Computed values

formula; system; method; remark; result
a 6-atom Cu cluster on Si(100)-(2×1), with one Cl on each dimer atom; lowest heaped or upright form; r2SCAN+rVV10; an atom lies within the surface; "d_min(Cu-Cu) in the cluster 2.22 angstrom; closest contact with a surface Cl atom 2.13 angstrom; Q_Bader of the cluster 0.34 e; total Hirshfeld spin moment of the cluster 0.0 μB; binding energy of the cluster to the surface, relative to the free cluster in the same frozen geometry (positive if bound) 5.31 eV"
Cu2 cluster adsorbed on monolayer WSe2; lowest-energy flat-lying configuration; r2SCAN+rVV10; -; "d_min(Cu-Cu) in the cluster 2.29 angstrom; closest contact with a surface Se atom 2.42 angstrom; Q_Bader of the cluster 0.28 e; total Hirshfeld spin moment of the cluster 0.0 μB; binding energy of the cluster to the surface, relative to the free cluster in the same frozen geometry (positive if bound) 1.34 eV"
5-atom Cu cluster on Ru(0001), with a full layer of H in fcc hollows; energetically best mounded or standing shape; r2SCAN+rVV10; -; "d_min(Cu-Cu) in the cluster 2.33 angstrom; closest contact with a surface H atom 1.85 angstrom; Q_Bader of the cluster 0.87 e; total Hirshfeld spin moment of the cluster 0.0 μB; binding energy of the cluster to the surface, relative to the free cluster in the same frozen geometry (positive if bound) 7.59 eV"
2-atom Cu cluster on chlorinated monoclinic HfO2(-111), with 2.3 terminal Cl and 6.9 bridging Cl per nm²; best structure found, including reacted configurations; r2SCAN+rVV10; it reacts with the surface, and a lower structure may well be missing; "d_min(Cu-Cu) in the cluster 2.30 angstrom; closest contact with a surface Cl atom 2.32 angstrom; Q_Bader of the cluster 0.34 e; total Hirshfeld spin moment of the cluster 0.0 μB; binding energy of the cluster to the surface, relative to the free cluster in the same frozen geometry (positive if bound) 2.03 eV"
a 6-atom Cu cluster on bare TiN(111), ending in Ti; lowest heaped or upright form; PBEsol; the slab's magnetism may be an artefact; "d_min(Cu-Cu) in the cluster 2.35 angstrom; closest contact with a surface Ti atom 2.49 angstrom; Q_Bader of the cluster -2.75 e; total Hirshfeld spin moment of the cluster 0.0 μB; binding energy of the cluster to the surface, relative to the free cluster in the same frozen geometry (positive if bound) 12.14 eV"
Cu ad-cluster of 5 atoms on Mo(110); lowest-energy flat-lying configuration; r2SCAN+rVV10; -; "d_min(Cu-Cu) in the cluster 2.50 angstrom; closest contact with a surface Mo atom 2.44 angstrom; Q_Bader of the cluster -1.14 e; total Hirshfeld spin moment of the cluster 0.0 μB; binding energy of the cluster to the surface, relative to the free cluster in the same frozen geometry (positive if bound) 12.11 eV"
Cu ad-cluster of 4 atoms on Co(0001); lowest-energy flat-lying configuration; RPBE; -; "d_min(Cu-Cu) in the cluster 2.52 angstrom; closest contact with a surface Co atom 2.46 angstrom; Q_Bader of the cluster -0.07 e; total Hirshfeld spin moment of the cluster 0.4 μB; binding energy of the cluster to the surface, relative to the free cluster in the same frozen geometry (positive if bound) 5.59 eV"
a 6-atom Cu cluster on W(110), with half a layer of O in threefold hollows (2×1); lowest heaped or upright form; r2SCAN+rVV10; -; "d_min(Cu-Cu) in the cluster 2.32 angstrom; closest contact with a surface O atom 1.92 angstrom; Q_Bader of the cluster 0.40 e; total Hirshfeld spin moment of the cluster 0.0 μB; binding energy of the cluster to the surface, relative to the free cluster in the same frozen geometry (positive if bound) 8.63 eV"
a 2-atom Cu cluster on bare tetragonal W2N(001), of the β-Mo2N type; lowest flat-lying form; PBEsol; the surface is metastable, as it has a lower form; "d_min(Cu-Cu) in the cluster 2.38 angstrom; closest contact with a surface N atom 2.04 angstrom; Q_Bader of the cluster -0.28 e; total Hirshfeld spin moment of the cluster 0.0 μB; binding energy of the cluster to the surface, relative to the free cluster in the same frozen geometry (positive if bound) 4.86 eV"
5-atom Cu cluster on β-Si3N4(0001) with 6.0 Si-H and 6.0 NH per nm²; energetically best mounded or standing shape; r2SCAN+rVV10; -; "d_min(Cu-Cu) in the cluster 2.30 angstrom; closest contact with a surface H atom 1.80 angstrom; Q_Bader of the cluster 0.01 e; total Hirshfeld spin moment of the cluster 0.8 μB; binding energy of the cluster to the surface, relative to the free cluster in the same frozen geometry (positive if bound) 2.20 eV"
Cu_6 on bare wz-ZnO(10-10); lowest-energy flat-lying configuration; r2SCAN+rVV10; -; "d_min(Cu-Cu) in the cluster 2.33 angstrom; closest contact with a surface O atom 1.91 angstrom; Q_Bader of the cluster 0.64 e; total Hirshfeld spin moment of the cluster 0.0 μB; binding energy of the cluster to the surface, relative to the free cluster in the same frozen geometry (positive if bound) 6.46 eV"